Calculated properties

Task: estimate the rev-vdW-DF2 result for the Cl_Ni defect 4.2 Å beneath the Al/Ni-terminated (110) surface of NiAl.
Answer: height of Cl relative to the top atomic plane of the clean surface -4.13 Å, off-site displacement of Cl 0.03 Å, minimum Cl–Al interatomic distance 2.56 Å, minimum Cl–Ni interatomic distance 2.96 Å, Cl Bader charge -1.16 e and Δr_max (host atoms) 0.20 Å

Q: What does rev-vdW-DF2 give for atomic Cl on the Si-terminated tetragonal WSi2(112) surface (1.2 Cl atoms/nm², most stable site)?
A: The height of Cl relative to the top atomic plane of the clean surface is 2.18 Å, the minimum Cl–Si interatomic distance is 2.10 Å and the Cl Bader charge is -0.72 e.